Formula & Theory & Remark & Defect segregation energy with respect to bulk RhAl (negative = bound) [eV] \\
\hline
boundary diffusion of interstitial F along the [001]-axis Σ5 (310) symmetric tilt grain boundary in CsCl-type RhAl & RPBE & not checked against measurements & -2.82 \\